With ωB97M-V//ωB97X-D3(BJ), we obtain for gaseous Ga(EtCp)Me (name: (ethylcyclopentadienyl)(methyl)gallium) a Ga 4s character of the added electron's orbital after structural rearrangement of the anion of 36 %, a Ga 4p character of the added electron's orbital after structural rearrangement of the anion of 27 %, a C 2p character of the added electron's orbital after structural rearrangement of the anion of 26 %, a C 2s character of the added electron's orbital after structural rearrangement of the anion of 4 %, an excess-electron orbital weight outside the occupied shells of the isolated atoms (rearranged anion) of 4 % and an rms radius of the added electron's orbital after rearrangement of the anion of 2.0 Å.